First-principles data

compound	case	method	remark	absolute IR intensity A per cell (E ∥ surface, both directions summed) [km/mol]
(101)-oriented alpha-cristobalite SiO2 with 4.9 Q3 Si-OH surface sites per nm²	band of the Hf-O stretch of OH bonded to Hf (mixed with the antisymmetric Hf-O stretch of O bonded to two Hf; one mode per cell) at the reacting site after the step Hf-O-H* + HfCl4 → Hf-O-HfCl3* + HCl (earlier: HfCl4 binds at O-H and loses Cl as HCl, then H2O replaces the grafted group's Cl with OH, releasing HCl (three times)), 1.6 nm² supercell	PBEsol	not checked against measurements; the product may have lower forms; less sure, as it couples to atoms that were held; rough, from few k-points	480